First-principles data

Within VASP (PBE), Sn solute in (001)-oriented Si (+1.9% strain) in contact with Sb at Δμ = −0.48 eV is found to have a surface energy γ of 0.770 J/m2, a surface-clearing potential of -0.966 eV, an average surface stress σs of -0.0261 N/m and an absolute chemical potential offset from the nearest phase boundary of 0.42 eV.